A surface Rh atom (bonded to 9 Rh, and to O of the adsorbate; 0.1 Å above the adsorbate-free surface's top heavy atom) beside intact adsorbed tBuOH on uncovered (111) face of rhodium (adsorbate coverage of 1.01 per nm²) was studied in r2SCAN on r2SCAN+rVV10 geometries, where its Bader charge of Rh (ground state) equals 0.11 e and its Bader charge of Rh (with the core hole, counting its charge) equals -0.01 e.
The reaction AsH2C(CH3)3(g) → AsHC(CH3)3* + H* (dissociative adsorption; AsHC(CH3)3 goes to the In atom and H to the Sb atom) at two bonded surface atoms (bare In and bare Sb) on unpassivated clean InSb(110) surface (periodic surface cell, 1.80 nm²) was studied in rev-vdW-DF2//r2SCAN+rVV10 (remark: r2SCAN+rVV10 missed its lab check on barriers), where its activation barrier (from the adsorbed state) equals 1.25 eV, its transition-state energy (relative to the separated reactants) equals 0.53 eV and its reverse barrier equals 0.98 eV.
The P_{In}-V_{In} complex in zinc-blende indium(III) phosphide [F-43m] (charge 0, spin 1/2, about Cs symmetry, nucleus: P with 3 In at 2.51 to 2.53 Å, 3.92 Å from the atom with the most spin, mean of 2 alike) was studied in HSE (remark: a lower, rearranged state exists; the isotropic part lacks core polarization), where its principal ³¹P hyperfine value (smallest in size) equals 71.4 MHz, its principal ³¹P hyperfine value (middle in size) equals 72.2 MHz and its principal ³¹P hyperfine value (largest in size) equals 90.6 MHz.
The Sr_{La}-Y_{La} complex in A-type lanthanum(III) oxide (charge -1, atom: O with 1 Y at 2.22 Å, 2 La at 2.33 to 2.42 Å and 1 Sr at 2.45 Å, 2.2 Å from the defect) was studied in r²SCAN, where its Bader charge of O (ground state) equals -1.40 e and its change in the Bader charge of O (from the perfect crystal) equals -0.04 e.